[DFT (r2SCAN)] ordered Ta₂.₅Nb₀.₅S₄ [Pm], P = 4.5 GPa: mean density of states in a window of roughly ±0.4 eV centred on EF = 0.363 states/eV per atom